{"formula": "acac-release step SiH₃OC(CH₃)(CHC(CH₃)(O))* ⟶ acac* + SiH₃* at the Mo(321) surface", "case": "acac: acetylacetonate", "xc": "RPBE//rev-vdW-DF2", "remark": "a lower, chelated state may have been missed; it probably has a faster way to split", "intrinsic activation energy of the surface step, from the adsorbed reactant [eV]": 0.45}
{"formula": "a-In–Ga–Zn–O with cation ratio In:Ga:Zn = 1:3:2", "case": "In atom (bonded to 6 O; 3.24 Å from the defect) at interstitial H (charge +1; as a hydroxyl; nearest metals Ga at 2.4 Å, Ga at 2.5 Å, Ga at 2.5 Å, Ga at 2.7 Å and In at 3.2 Å)", "xc": "HSE06 on r2SCAN geometries", "remark": "such values missed their lab check, which had only other elements; a learned potential made the glass", "QCC C_Q for In-115 [MHz]": -315}
{"formula": "gas-phase dissociative electron attachment e⁻ + Mo(NtBu)(NH2) → Mo(NH2)⁻ + NtBu", "xc": "ωB97M-V//ωB97X-D3(BJ)", "remark": "not checked against measurements", "minimum energy thermochemically required for the reaction at 0 K [eV]": 3.94}
{"formula": "the gas-phase reaction Pb(NMe2)2 → Pb(NMe2) + NMe2", "xc": "a collision-limit estimate on CCSD(T)//PBE0-D3(BJ)", "remark": "not checked against measurements", "log10 of the upper-bound first-order rate constant (s⁻¹) in the high-pressure limit at 200 °C": -2.3, "log10 of the upper-bound first-order rate constant (s⁻¹) in the high-pressure limit at 300 °C": 1.4, "log10 of the upper-bound first-order rate constant (s⁻¹) in the high-pressure limit at 400 °C": 4.0}
{"formula": "a-InGaZnO₄ at a low density of 4.75 g/cm³", "case": "O atom (neighbours Ga at 1.81 Å (which has 4 O), Ga at 1.85 Å (4 O), Zn at 1.96 Å (4 O)), defect-free, melt-quenched sample 5", "xc": "LAK ΔSCF on r2SCAN geometries", "remark": "not checked against measurements; a learned potential made the glass", "O 1s core-level binding energy shift relative to the O average in the defect-free film [eV]": 0.35}
{"formula": "clean GaN(0001)-2×2 with Ga adatoms", "case": "reaction SiH4(g) → SiH3* + H* (dissociative adsorption; SiH3 goes to the Ga adatom and H to the Ga rest atom) at an adatom and the nearest rest atom (bare Ga and bare Ga), 1.05 nm² cell", "xc": "rev-vdW-DF2//r2SCAN+rVV10", "remark": "r2SCAN+rVV10 missed its lab check on barriers; other bonds change too; the product isn't quite the equation's", "ΔE‡_rev [eV]": 1.06}
{"formula": "β-Si₃N₄", "sg": "P6₃/m", "case": "Zn_{Si}, charge -1, spin 1/2, about Cs symmetry, nucleus: Si with 4 N at 1.65 to 1.77 Å, 3.5 Å from the atom with the most spin, mean of 2 alike", "xc": "r2SCAN on HSE06 geometries", "remark": "the isotropic part lacks core polarization", "isotropic hyperfine interaction with the ²⁹Si nucleus [MHz]": 4.29, "b(²⁹Si) (A∥ = a + 2b) [MHz]": -0.38}
{"formula": "Ga-Zn-O in the amorphous phase (Ga:Zn at. ratio 1:2)", "case": "Ga atom (bonded to 4 O; 3.89 Å from the defect) at an O vacancy holding two H (charge +2; as one H on metal and a hydroxyl; the missing O was bonded to 1 Ga and 3 Zn; nearest metals Ga at 1.9 Å, Zn at 1.9 Å, Zn at 2.1 Å, Zn at 2.8 Å and Zn at 3.3 Å)", "xc": "LAK on r2SCAN geometries", "remark": "such values missed their lab check; a learned potential made the glass; the sign means little, as η is near 1", "nuclear quadrupole coupling constant C_Q of ⁷¹Ga [MHz]": 16.3}
{"formula": "gaseous SiH2(OH)", "case": "name: dihydrido(hydroxo)silicon", "xc": "ωB97X-D3(BJ)", "distance from the silicon centre to a ligand hydrogen atom [Å]": 1.486, "Si–O separation [Å]": 1.656, "angle between two Si–H bonds [degrees]": 110, "smallest ∠(H–Si–O) [degrees]": 106, "maximum H-Si-O angle [degrees]": 111}
{"formula": "Ge(100)-(2×1), with one H on each dimer atom", "case": "reaction Ge-H* + Hf(NMe2)4 → Ge-Hf(NMe2)3* + HNMe2 (ligand exchange on a hydrogen-ended surface), 1.28 nm² cell", "xc": "r2SCAN+rVV10", "Hf-Ge bond length of the newly formed bond in the product [Å]": 2.78}
{"formula": "the reaction RhH(CO)* → RhH* + CO* on Rh(111)", "xc": "harmonic transition-state theory on rev-vdW-DF2", "remark": "this method missed its lab check on barriers", "base-10 logarithm of the forward reaction rate constant in s⁻¹ at 200 °C": 10.5, "base-10 logarithm of the forward reaction rate constant in s⁻¹ at 300 °C": 11.0, "base-10 logarithm of the forward reaction rate constant in s⁻¹ at 400 °C": 11.3, "log10 of the reverse rate constant in s⁻¹ at 300 °C, per site at unit coverages": 11.4}
{"formula": "bare Si(100), with buckled dimers (p(2×2))", "case": "surface Si atom (bonded to 3 Si, and to Si of the adsorbate; 0.3 Å below the adsorbate-free surface's top heavy atom) beside reacted SiHCl3 (split into Cl2HSi (on Si) and Cl (on Si)), coverage 0.85 per nm²", "xc": "r2SCAN on r2SCAN+rVV10 geometries", "remark": "other products may be lower", "ground-state Bader charge of Si [e]": 0.28, "Bader charge on core-ionised Si, counting the hole's positive charge [e]": -1.47}